First-principles data

With r²SCAN, we obtain for a Ga atom (bonded to 5 O at 1.83 to 2.13 Å) in amorphous ternary oxide containing gallium and zinc in a mole ratio of 2 to 1 (defect-free, melt-quenched sample 6) (remark: such values missed their lab check; a learned potential made the glass) a ⁷¹Ga C_Q of -12.3 MHz and a η_Q of 0.47. With r²SCAN, we obtain for a Ga atom (bonded to 5 O; 3.82 Å from the defect) at interstitial H (charge -1; as H on metal; nearest metals Ga at 1.5 Å, Ga at 2.3 Å, Ga at 2.9 Å, Ga at 3.3 Å and In at 3.4 Å) in amorphous In-Ga oxide (In:Ga = 1:5) (remark: such values missed their lab check; a learned potential made the glass; usually not the lowest form at this charge) a ⁷¹Ga C_Q of -15.9 MHz and a η_Q of 0.26. With HSE06 on r²SCAN geometries, we obtain for a Ga atom (bonded to 4 O; 2.38 Å from the defect) at interstitial H (charge +1; as a hydroxyl; nearest metals Ga at 2.4 Å, Ga at 2.5 Å, Zn at 2.8 Å, Zn at 2.8 Å and Ga at 3.0 Å) in amorphous ternary oxide containing gallium and zinc in a mole ratio of 1 to 1 (remark: such values missed their lab check; a learned potential made the glass; the sign means little, as η is near 1) a ⁷¹Ga C_Q of 9.1 MHz. Calculations on a Ga atom (bonded to 5 O; 3.43 Å from the defect) at an O vacancy holding one H (charge +1; as H on metal; the missing O was bonded to 1 In and 3 Ga; nearest metals Ga at 1.9 Å, Ga at 2.1 Å, Ga at 2.5 Å, In at 2.5 Å and Ga at 3.2 Å) in amorphous InGaZnO_x (In/Ga/Zn molar ratio 1/4/1) with HSE06 on r²SCAN geometries (remark: such values missed their lab check; a learned potential made the glass; the sign means little, as η is near 1) yield a ⁷¹Ga C_Q of 12.5 MHz. Calculations on a Ga atom (neighbours O at 1.82, 1.82, 1.85 and 1.88 Å; nearest metal Zn at 2.95 Å; 2.29 Å from the defect) at interstitial H (charge +1; as a hydroxyl; nearest metals Ga at 2.3 Å, Ga at 2.5 Å, Ga at 2.5 Å, Ga at 2.9 Å and Zn at 3.0 Å) in amorphous InGaZnO_x (In/Ga/Zn molar ratio 2/3/1) with LAK on r²SCAN geometries (remark: such values missed their lab check; a learned potential made the glass; includes a lasting rearrangement of the glass) yield a ⁷¹Ga C_Q of -19.6 MHz and a η_Q of 0.42. Calculations on a Ga atom (bonded to 6 O at 1.91 to 2.29 Å) in amorphous In-Ga oxide (In:Ga = 1:2) (defect-free, quenched sample 3) with HSE06 on r²SCAN geometries (remark: such values missed their lab check; a learned potential made the glass) yield a ⁷¹Ga C_Q of -8.1 MHz.